First-principles data

HISS predicts that Ni_Y in bixbyite O₃Y₂ (6-fold O-coordinated Y site, mean distance 2.28 Å, total magnetic moment 2 μB for q = -1 and 1 μB for q = -2, metastable configuration for q = -1) (remark: one vibration describes it poorly; the host also self-traps holes; such barriers missed their lab check, and real ones can be far lower) has a Marcus-theory energy barrier to hole capture, initial charge -2 of 1.75 eV.

PBEsol predicts that randomly distributed substitutional Ga on W sites in W (space group Im3̄m) (defect-to-lattice-site ratio 12.0:100) has a g(EF), electronic density of states per atom at the Fermi level of 0.47 states/(eV atom).

r²SCAN + T-matrix and Boltzmann transport gives Ba_Zn in ZnO (zinc oxide) (charge state 0, defect concentration 1×10²⁰ cm⁻³, orientational average) (remark: this method missed its lab check; may not be converged in the phonon mesh) a kL (T = 300 K, boundary scattering length 20 nm) of 8.83 W m⁻¹ K⁻¹, a kL (T = 300 K, boundary scattering length 100 nm) of 14.6 W m⁻¹ K⁻¹ and a kL (T = 300 K, boundary scattering length 1000 nm) of 19.7 W m⁻¹ K⁻¹.

PBEsol on HSE06 geometries gives Sn_P in GaP (gallium phosphide) (charge 0, spin 1/2, about C1 symmetry, nucleus: Ga with 3 P at 2.33 to 2.34 Å and 1 Sn at 2.66 Å, 2.66 Å from the atom with the most spin) a net spin within the atom's Voronoi cell of 0.141 electrons.

B3LYP-D4/C-PCM with no outer waters predicts that aqueous [Cd(HSO4)(H2O)5]⁺ (octahedral, singlet, ligand bound by 1 sulfuryl O, protonated at sulfuryl O; ligand, in any protonation state: sulfate) has a Cd–O bond length to the sulfuryl donor of 2.343 Å, a shortest Cd–OH2 bond length of 2.316 Å and a max. cadmium–water bond length r(Cd–Ow) of 2.414 Å.

r²SCAN+rVV10 predicts that the ligand transfer F* + Zn(CH3)2 → CH3* + ZnF(CH3), which hands CH3 to a top Hf atom (originally bonded to 6 F) on HfF₄(100) (surface unit cell of 1.52 nm²) (remark: the saddle covers only part of the step; the saddle may be that of another motion) has an atomic charge of the reacting Hf atom at the transition state from Bader analysis of 2.86 e, an atomic charge of the reacting F atom at the transition state from Bader analysis of -0.73 e, an atomic charge of the reacting Zn atom at the transition state from Bader analysis of 0.97 e and an atomic charge of the reacting C atom at the transition state from Bader analysis of -0.58 e.

HSE06 ΔSCF on r²SCAN geometries gives an In atom (with a share of the trapped electrons; neighbours O at 2.18, 2.24, 2.30 and 2.30 Å; nearest metal Zn at 3.05 Å; 1.75 Å from the defect) at an O vacancy (charge 0; the missing O was bonded to 2 In and 1 Zn; nearest metals In at 1.7 Å, In at 2.2 Å, Zn at 2.4 Å, In at 3.0 Å and In at 3.1 Å) in amorphous phase of In-Ga-Zn-O with 2:1:3 cation stoichiometry (remark: not checked against measurements; a learned potential made the glass) an In 3d core-level shift (CLS) from the mean In binding energy in the pristine film of -0.35 eV.

r2SCAN predicts that a near-interface N dangling bond with mixed back bonds (two Ga, one Al) for Si₃N₄ on polar-oriented Al₀.₂₅Ga₀.₇₅N (0.9 Å into the Al0.25Ga0.75N from interface 2, the N face, (000-1), of Al0.25Ga0.75N against Si3N4, total charge +1, reaction: N-H + H on an anion → bare N + H2) (remark: one path at one site in one model; not checked against measurements) has an energy of the initial structure minus the summed energies of a lone neutral dangling bond, a gas-phase H₂ molecule and a hole at the Al₀.₂₅Ga₀.₇₅N VB maximum of -5.41 eV.

LAK with a full core hole on r²SCAN geometries predicts that an O atom (neighbours Zn at 1.86 Å (which has 3 O), Zn at 1.89 Å (4 O), In at 2.05 Å (5 O)) in amorphous InGaZnO₄ with a low mass density of 5.24 g cm⁻³ (undefected host, quenched structure no. 8, broadening width 1 eV, energies corrected to reproduce the experimental peak in ZnO) (remark: such values missed their lab check; a learned potential made the glass) has an E_onset (O K-edge, σ = 0.25 Mb) of 531.52 eV, an O K-edge XAS centroid (528–548 eV) of 538.28 eV, an energy of the 1st of 4 peaks in the oxygen K-edge X-ray absorption spectrum of 532.8 eV, an O K-edge XAS peak position (peak 2 of 4) of 537.0 eV, a photon energy at the 3rd of 4 O K-edge absorption maxima of 539.9 eV and an energy position of peak 4 of 4 in the O K-edge X-ray absorption near-edge structure of 545.1 eV.

r²SCAN+rVV10 predicts that the etch step (*Ge)(*GeH)2Ge• + BCl3(g) → (*Ge)(*GeH)2GeCl + BCl2(g) (the dangling bond taking Cl from BCl3) on Ge(110) with a single hydrogen atom chemisorbed on each first-layer germanium atom (1.36 nm² supercell) (remark: its k-points omit Γ, so the gap may be too wide) has a slab HOMO energy vs. vacuum before the reaction step of -4.88 eV, a position of the slab's lowest empty level prior to reaction, with the vacuum level set to zero of -4.07 eV and a vacuum-referenced energy of the slab's highest occupied state after reaction and desorption of any volatile product of -5.20 eV.

LAK ΔSCF on r²SCAN geometries gives an In atom (neighbours O at 2.06, 2.07, 2.16, 2.23 and 2.31 Å; nearest metal Zn at 3.20 Å; 3.67 Å from the defect) at an O vacancy (charge +2; the missing O was bonded to 2 In and 2 Zn; nearest metals Zn at 2.1 Å, Zn at 2.2 Å, In at 2.3 Å, In at 2.8 Å and In at 3.3 Å) in amorphous In-Zn oxide (In:Zn = 1:1) (remark: not checked against measurements; a learned potential made the glass; without the cell's charged background, about 0.2 eV higher per unit of positive charge) an In 3d core-level shift (CLS) from the mean In binding energy in the pristine film of 0.60 eV.

PW6B95-D3(BJ)//ωB97X-D3(BJ) predicts that the reactant complex of the gas-phase ligand exchange MoF5 + SiH2I2 → MoF4I + SiH2FI (doublet) (remark: not checked against measurements) has a relative enthalpy ΔH at 298 K (isolated reactants taken as zero) of -35.9 kJ/mol.

r²SCAN+rVV10 on rev-vdW-DF2 geometries gives an ordered monolayer of the carboxylic acid C5H10O2 (R-COOH → RCOO* + H*, R = butyl, H* on a surface anion) on bare rutile GeO2(110) (4.2 molecules per nm², 3 per cell) (remark: this kind of calculation missed its lab check; sensitive to the slab's thickness; such changes were mostly too negative; protons moved, so the layer isn't quite the equation's product) a surface-dipole contribution to the work function change on coating (vacuum-level step, no band bending) of -2.60 eV.

r²SCAN molecular dynamics predicts that the recoil ejection of Hf from the surface of clean amorphous HfO₂ after addition of HCl at 2.5 nm⁻² (kick along the outward normal to the Hf atom, which has 5 Hf-O and 2 Hf-Cl bonds to the surface and lies 1.56 Å below the highest atom, 1.19 nm² cell at 0 K, one trajectory after a recoil of 19.06 eV, the departing fragment being the kicked atoms with any ligands that hung on them, less any that have broken away) (remark: may be off, as the trajectory didn't conserve energy well; a learned potential made the glass) has a local magnetic moment of the ejected fragment (atomic spheres) at 11.8 fs of 0.00 μ_B, a local magnetic moment of the ejected fragment (atomic spheres) at 23.8 fs of 0.00 μ_B, a local magnetic moment of the ejected fragment (atomic spheres) at 37.3 fs of 0.00 μ_B, a local magnetic moment of the ejected fragment (atomic spheres) at 52.3 fs of 0.00 μ_B, a local magnetic moment of the ejected fragment (atomic spheres) at 70.3 fs of 0.00 μ_B and a local magnetic moment of the ejected fragment (atomic spheres) at 95.8 fs of 0.00 μ_B.

RPBE//rev-vdW-DF2 predicts that ScCp2Cl adsorbed on Al/Sc-terminated Al3Sc(111) precovered with 3.4 CH3CH(CH2)CH3 per nm² (2.03 nm² surface supercell) (remark: the same calculation in rev-vdW-DF2 missed its lab check on clean surfaces) has an adsorption energy (negative values indicate binding) of 1.35 eV.

rev-vdW-DF2//r²SCAN+rVV10 predicts that WF6 adsorbed on diamond(111), with one H on each top C atom (coverage 1.14 per nm², intact) (remark: not checked against measurements; the gap nearly closes, so it's sensitive to the cell and method) has an E_ads (negative for stable adsorption) of -0.38 eV.

LAK on r²SCAN geometries gives an O atom (bonded to 3 In; 3.30 Å from the defect) at an O vacancy (charge 0; the missing O was bonded to 1 In and 2 Ga; nearest metals Ga at 1.7 Å, Ga at 2.0 Å, In at 2.4 Å, In at 2.9 Å and Ga at 3.7 Å) in amorphous indium-gallium oxide (2:1 In:Ga) (remark: such values missed their lab check; a learned potential made the glass; it may ionize in a larger cell) an electric quadrupole coupling constant C_Q of the O-17 nucleus of 4.64 MHz.

r2SCAN gives Re_Si in Ni₂Si (nickel silicide) (space group Pnma) (chemical potentials bounded by the elemental phases or spontaneous vacancy formation, competing compounds not considered) (remark: not checked against measurements) a defect formation energy of dissolved Re, Ni-rich chemical potentials, bulk Re reference of 1.78 eV and a defect formation energy of dissolved Re, Si-rich chemical potentials, bulk Re reference of 3.36 eV.

transition-state theory with Eckart tunneling on ωB97M-V//ωB97X-D3(BJ) gives the gas-phase abstraction Sn(CH3)4 + CH3 → Sn(CH2)(CH3)3 + CH4 a log10 of the high-pressure-limit rate constant (cm³ molecule⁻¹ s⁻¹) at 100 °C of -18.4, a log10 of the high-pressure-limit rate constant (cm³ molecule⁻¹ s⁻¹) at 200 °C of -17.2, a log10 of the high-pressure-limit rate constant (cm³ molecule⁻¹ s⁻¹) at 300 °C of -16.3 and a log10 of the high-pressure-limit rate constant (cm³ molecule⁻¹ s⁻¹) at 400 °C of -15.6.

HSE06 predicts that Ti_Hf–Al_Si in zircon-type HfO₄Si (global-minimum configuration found for each charge state) (remark: the supercell may bias an open shell's anisotropy; not checked against measurements) has a lowest principal elastic dipole moment at charge +1 and EF = Ev (positive sign: defect expands the lattice) of -6.4 eV, a P2 (principal elastic dipole components ordered P1 ≤ P2 ≤ P3, positive = expansive), q = +1, EF = E_VBM of -1.2 eV and a maximum eigenvalue of the elastic dipole tensor Pij for q = +1 and EF = E_VBM (positive = expansive) of 5.3 eV.

rev-vdW-DF2 predicts that Si3H8 adsorbed on Si-terminated IrSi(011) (axes b < a < c) precovered with 2.5 CH2CHCH2 per nm² (1.57 nm² cell) (remark: this method missed its lab check on clean surfaces; it may split as it lands; an adsorbed state may be short-lived; it binds differently on the clean surface) has a coverage-induced change in adsorption energy from the clean surface (positive if weaker) of 0.16 eV.

harmonic transition-state theory on rev-vdW-DF2 predicts that the reaction Al(Me-amd)(CH3)* → Al(CH3)* + Me-amd* on Al-terminated NiAl(100) (Me-amd: N,N'-dimethylacetamidinate) (remark: this method missed its lab check on barriers) has a log10(k1/s⁻¹), forward step, T = 200 °C of 5.7, a log10(k1/s⁻¹), forward step, T = 300 °C of 7.1, a log10(k1/s⁻¹), forward step, T = 400 °C of 8.1 and a 300 °C reverse rate constant per site at unit coverages, log10(k/s⁻¹) of 4.3.

LDA predicts that GaN:Zn,Ti (8.33 and 8.33 cat%, respectively), layered hexagonal structure with the layers fixed flat (film constrained in plane to the (0001) net of the wurtzite phase, equibiaxial strain +2%, alloy modeled by one Ga₄₀Zn₄Ti₄N₄₈ SQS) (remark: not checked against measurements) has a cell length a of 3.233 Å and a c-axis length of 4.764 Å.

rev-vdW-DF2 predicts that an ordered monolayer of the amine C12H27N (R-NH2 → RNH2*, R = dodecyl) on bare Ni(111) (3.85 molecules per nm², 1 per cell) (remark: not checked against measurements) has a monolayer formation energy per molecule from the uncoated substrate and the vapor (negative values favorable) of -1.76 eV, an areal reaction energy ΔE/A (uncoated surface and gas as reference, ΔE < 0 favorable) of -6.8 eV/nm² and a work function of the bare surface of 5.37 eV.

PBE0-D3(BJ) on r²SCAN+rVV10 geometries predicts that the reaction Al-O + H2S → Al-SH + H-O of one molecule with one Al-O bond in amorphous LaAlO₃ network (for a representative 1.76 Å bond between the Al under attack (bound to 4 O) and the leaving-group O (bound to 2 Al and 1 La, at 120° and 134° to the bond)) (remark: the same calculation in r2SCAN+rVV10 missed its lab check on reaction energies; a learned potential made the glass; other bonds change too; the search is unsure in glasses with a metal; the molecule falls apart with no barrier; the attacked bond doesn't fully break) has an overall reaction energy from the free gas molecule and guest-free glass to the product (negative if downhill) of 1.79 eV.

HSE06 gives a near-interface O vacancy complexed with 2 H atoms at a-SiO₂/β-Ga₂O₃(2̄01) (interface 1, 1.0 Å deep in β-Ga₂O₃) (remark: one site in one model; a metastable level; the passivant doesn't stay bonded at the defect; its depth differs with its charge; this method missed its lab check) a (+2/+1) charge transition level above the VBM of β-Ga₂O₃ of 3.97 eV.

r2SCAN gives an In atom (bonded to 5 O at 2.05 to 2.17 Å) in amorphous indium-gallium oxide (1:2 In:Ga) (no defects, quench #6) (remark: such values missed their lab check, which had only other elements; a learned potential made the glass) a ¹¹⁵In NQCC (C_Q) of -276 MHz and an asymmetry ηQ of the quadrupole coupling tensor of 0.82.

transition-state theory on PBEsol with r²SCAN+rVV10's prefactor gives a single F adatom on monolayer MoSe2 (remark: the same calculation in r2SCAN+rVV10 missed its lab check on barriers) a k_hop per path along the easiest direction (T = 25 °C) of 4.3e+09 s⁻¹, a k_hop per path along the easiest direction (T = 100 °C) of 1.9e+10 s⁻¹, a k_hop per path along the easiest direction (T = 250 °C) of 1.1e+11 s⁻¹ and a k_hop per path along the easiest direction (T = 400 °C) of 2.8e+11 s⁻¹.

HSE06 (relaxed in HSE06) predicts that interstitial oxygen in amorphous indium gallium zinc oxide (In:Ga:Zn = 2:3:1) (remark: a learned potential made the glass; not checked against measurements; it may sooner change its charge at most sites; a lower hop is often missed) has a standard deviation over sites of the lowest single-hop barrier (charge 0, the O-O bond passes to another pair of O) of 0.25 eV.

r²SCAN+rVV10//rev-vdW-DF2 gives Si–hfac bond cleavage on Rh(100) (SiOC(CF₃)(CHC(CF₃)(O))* → hfac* + Si*) (hfac: hexafluoroacetylacetonate) (remark: the same calculation in rev-vdW-DF2 missed its lab check; the barrier may be too low, as DFT didn't follow the whole path) a transition-state energy relative to the adsorbed reactant of 0.58 eV.

r²SCAN with HSE06 band edges gives Pd on Dy's site in Dy2O3 (space group Ia-3) (on the 8a site with 6 O neighbours at a mean 2.28 Å) (remark: such peaks were too low in GaN) a luminescence band maximum for radiative capture of an electron by the defect with charge 0 of 1.47 eV.

harmonic transition-state theory on rev-vdW-DF2 predicts that *BH₃ → *BH₂ + *H on Ru(0001) predosed with oxygen to 11.8 atoms nm⁻² (1.02 nm² surface supercell) (remark: this method missed its lab check on clean surfaces' barriers; any barrier to entering the layer is left out) has a log10 of the probability of reaction per impinging gas molecule at 300 °C, provided the layer does not block it of 0.0.